DFT results

GGA-PBEsol run on perovskite PbTiO3 with 6 Zr for Ti in 8 formula units, one quasi-random cell, stress-free, space group Cc (remark: not checked against measurements) finished: lowest zone-center optical phonon frequency of the 40-atom cell without LO-TO splitting = 35 cm^-1, maximum zone-center optical frequency ω_max for the 40-atom cell excluding LO-TO splitting = 780 cm^-1
GGA-PBEsol run on rutile TiO2 with 4 Ti replaced by Sb, plus 1 Ti vacancy, per 16 formula units, lowest in energy of the arrangements tried, relaxed to σ_ij = 0, C2/m space group (remark: not checked against measurements; the rutile cell can't hold a distortion that may lower it) finished: lowest zone-center optical phonon frequency of the 47-atom cell without LO-TO splitting = 30 cm^-1, maximum zone-center optical frequency ω_max for the 47-atom cell excluding LO-TO splitting = 864 cm^-1